Computed values

When the Cl-O pair (Cl off-centre on a vacant Ru site and interstitial O) in Ru in P63/mmc (96-site supercell) is calculated with PBEsol on rescaled r²SCAN geometries (remark: not checked against measurements; may include binding to the vacancy beside Cl; the interaction reaches far, so further shells and periodic images may matter; only an order of magnitude, with no vibrational entropy), the base-10 logarithm of the mass-action constant for pair formation at 100 °C (dilute solution, concentrations per host atom) is 20.0 and the base-10 logarithm of the mass-action constant for pair formation at 400 °C (dilute solution, concentrations per host atom) is 10.9.
We ran RPBE on rescaled r²SCAN geometries on the substitutional-interstitial Al-B pair (Al on the Mo site) in molybdenum in #229 (108-atom host supercell) (remark: not checked against measurements; too high if a lone guest has a lower form; the interaction reaches far, so further shells and periodic images may matter; only an order of magnitude, with no vibrational entropy) and found that its base-10 logarithm of the mass-action constant for pair formation at 100 °C (dilute solution, concentrations per host atom) is 4.8 and its base-10 logarithm of the mass-action constant for pair formation at 400 °C (dilute solution, concentrations per host atom) is 2.9.